Calculated properties

We ran HSE06 on In3Ga3NP4As (P1) (-0.75% (010) biaxial strain) and found that its longest Ga bond length in the first coordination shell is 2.398 Å and its lattice strain Δd/d0 of the (010) planes is 0.564 %.

We ran r2SCAN on Ta5Ga6 (Cmmm) (under 5 GPa) and found that its longest Ga bond length in the first coordination shell is 2.890 Å and its ΔV/V is -2.782 %.

We ran r2SCAN on ordered In0.5Ga0.5Te (I222) and found that its longest Ga bond length in the first coordination shell is 3.657 Å.

We ran PBEsol on ordered Ga0.25Al0.75P (Pmm2) (-1.5% (100) biaxial strain) and found that its longest Ga bond length in the first coordination shell is 2.355 Å and its lattice strain Δd/d0 of the (100) planes is 1.017 %.

We ran r2SCAN on SbGa3Se4Te2 (Cm) (under uniaxial strain of -0.8% in the [100] direction) and found that its longest Ga bond length in the first coordination shell is 2.670 Å and its ⟨ε⊥⟩ is 0.221 %.

We ran r2SCAN on ordered TaGa0.75Al0.25 (Pmm2) (under uniaxial strain of +0.5% in the [001] direction) and found that its longest Ga bond length in the first coordination shell is 2.937 Å and its ⟨ε⊥⟩ is -0.131 %.

When Au7In2Ga2 (C2/m) (-1% biaxial strain in the (001) plane) is calculated with PBEsol, the longest Ga bond length in the first coordination shell is 2.716 Å and the lattice strain Δd/d0 of the (001) planes is 1.573 %.

When Ga3Al3N5P (Pmm2) (under uniaxial strain of -1% in the [010] direction) is calculated with r2SCAN, the longest Ga bond length in the first coordination shell is 1.984 Å and the ⟨ε⊥⟩ is 0.288 %.

We ran r²SCAN+D3(BJ) on CuGaTe2 (Pm) (-0.8% (001) biaxial strain) and found that its longest Ga bond length in the first coordination shell is 2.707 Å and its lattice strain Δd/d0 of the (001) planes is 0.838 %.

We ran r2SCAN on Ga2CrTeO8 (Cmmm) and found that its longest Ga bond length in the first coordination shell is 2.018 Å.

When InGa3Te2Se2 (Cm) (under uniaxial strain of -3% in the [010] direction) is calculated with HSE06+D3, the longest Ga bond length in the first coordination shell is 2.619 Å and the ⟨ε⊥⟩ is 0.434 %.

We ran r2SCAN on Y3GaSe4S2 (P1) (+2.4% (001) biaxial strain) and found that its longest Ga bond length in the first coordination shell is 2.440 Å and its lattice strain Δd/d0 of the (001) planes is -2.040 %.

We ran r2SCAN on InGa5Al2P2As6 (Fmm2) and found that its longest Ga bond length in the first coordination shell is 2.457 Å.

When FeCo6Ga3 (P21/m) (under uniaxial strain of +1.5% in the [100] direction) is calculated with PBEsol, the longest Ga bond length in the first coordination shell is 2.908 Å and the ⟨ε⊥⟩ is -0.485 %.

When Sb2Ga2SSe5 (Cm) (under uniaxial strain of +1.5% in the [001] direction) is calculated with HSE06+D3, the longest Ga bond length in the first coordination shell is 2.631 Å and the ⟨ε⊥⟩ is -0.265 %.

When YGa (Cmcm) (under uniaxial strain of +2% in the [100] direction) is calculated with r2SCAN, the longest Ga bond length in the first coordination shell is 2.597 Å and the ⟨ε⊥⟩ is -0.546 %.

When wolframite-type GaTaO4 (+2% (001) biaxial strain) is calculated with HSE06, the longest Ga bond length in the first coordination shell is 2.108 Å and the lattice strain Δd/d0 of the (001) planes is -1.576 %.

We ran r2SCAN on Y4Pt3Ga (Pmm2) (+1% biaxial strain in the (001) plane) and found that its longest Ga bond length in the first coordination shell is 3.086 Å and its lattice strain Δd/d0 of the (001) planes is -1.063 %.

When In2Al2Ga2Te5Se (Cm) (under uniaxial strain of +1.5% in the [010] direction) is calculated with HSE06+D3, the longest Ga bond length in the first coordination shell is 2.699 Å and the ⟨ε⊥⟩ is -0.439 %.

We ran r²SCAN+D3(BJ) on C2H12Ga2N2 (P21/c) (under 8 GPa) and found that its longest Ga bond length in the first coordination shell is 1.558 Å and its ΔV/V is -25.41 %.

When Cu2GaAlSe4 (Aem2) (+3.6% (001) biaxial strain) is calculated with r2SCAN, the longest Ga bond length in the first coordination shell is 2.526 Å and the lattice strain Δd/d0 of the (001) planes is -4.414 %.

We ran rev-vdW-DF2 on NiGa2S4 (C2/m) (-3% biaxial strain in the (001) plane) and found that its longest Ga bond length in the first coordination shell is 2.313 Å and its lattice strain Δd/d0 of the (001) planes is 1.748 %.

When ZnGaNO (Pca21) is calculated with r2SCAN, the longest Ga bond length in the first coordination shell is 1.934 Å.

We ran r2SCAN on ScGaNb2O8 (P-1) (+3% (010) biaxial strain) and found that its longest Ga bond length in the first coordination shell is 2.105 Å and its lattice strain Δd/d0 of the (010) planes is -2.761 %.